Calculated properties

formula	space group	theory	Ce³⁺ 5d relaxed excited-state energy [eV]
CaP<sub>2</sub>O<sub>4</sub>F<sub>4</sub>	#15	GGA-PBEsol	4.15